GW (G₀W₀@r2SCAN) run on Ag2SeO4 in Fddd, on the lattice of Ag2SO4 finished: calculated lowest direct bandgap = 2.315 eV
GW (G₀W₀@r2SCAN) run on ZnGaInO4 in R3m, #160 finished: calculated lowest direct bandgap = 3.160 eV; vs lab value: ZnGaInO4 (R-3m): band gap = 3.5 eV (single crystal)
DFT-HSE06 run on LiYSTe in R-3m, #166 finished: calculated lowest direct bandgap = 3.217 eV
r2SCAN-L run on ordered Ge0.25Si0.75 in P-4m2, #115, +1.6% strain applied along the [100] axis finished: calculated lowest direct bandgap = 0.669 eV